First-principles data

LDA gives VNi5Cu2 [#139] a calculated VBM–CBM gap of 0.00 eV.